DFT results

PET-OMat-S (machine-learned potential) run on Zr3Fe2Cu (P4/mmm, tetragonal) (remark: without LO-TO splitting) finished: highest phonon wavenumber at q = 0 (without LO–TO splitting) = 232 cm⁻¹
PBEsol run on high-temperature hexagonal barium monoaluminate (remark: doubtful: the cell is unstable against strain in DFT) finished: elastic stiffness constant C11 = 141.1 GPa, elastic stiffness constant C12 = 65.97 GPa, elastic stiffness constant C13 = 49.23 GPa, elastic stiffness constant C33 = 214.7 GPa, elastic stiffness constant C44 = -12.68 GPa
HSE06+D3 run on MgMn2O8 (P-3m1) (remark: doubtful: it relaxed to a cell whose proportions differ from the given one's by over 8%) finished: atomic volume = 15 Å^3/atom
PET-MAD-S 1.6 (machine-learned potential) run on RaCoO6At (P312, trigonal), (11-20) face, 5.2-Å-thick slab finished: E_surf = 0.8 J m⁻²
SevenNet-l3i5 (machine-learned potential) run on Sc5AlN6 (Cmmm, orthorhombic), neutral H interstitial, 24-atom cell, chemical potentials of the pure elements finished: E_form = 0.8 eV
HSE06 run on Sc2Ru4GaAl (P4/mmm, tetragonal) finished: electronic density of states near the Fermi level (within about 0.4 eV) = 0.722 states/eV per atom
r²SCAN run on Pt4NiCuAl9 (P1, triclinic), neutral Al monovacancy (site 5 of 9), 45-atom cell, chemical potentials of the pure elements finished: E_form = 2.5 eV
HLE17 run on MnFeHfSi2 (I-4m2, tetragonal), (100) face, 3.7-Å-thick slab (remark: doubtful) finished: workfunction = 5.1 eV
SevenNet-l3i5 (machine-learned potential) run on La2PtN2 (Fmmm, orthorhombic) finished: elastic stiffness constant C44 = 21.26 GPa, Poisson's ratio νH in the Hill approximation = 0.349, polycrystalline longitudinal elastic wave velocity vl = 4.197 km/s, shear sound speed (polycrystalline) = 2.020 km/s, θD from elastic constants = 256.8 K
PBEsol run on ZnCdS2 (Pm, monoclinic) finished: atomic volume = 22 Å^3/atom
HISS run on SrCaAu2Ga2 (P-3m1), (11-20) surface, 9.1 Å film finished: electronic density of states near the Fermi level (within about 0.2 eV) = 0.469 states/eV per atom
r2SCAN+SOC run on Ca5Zn3 (Fmmm, orthorhombic), Mg dopant on a Zn site (site 2 of 3), site fraction 1/12 finished: electronic density of states near the Fermi level (within about 0.4 eV) = 0.812 states/eV per atom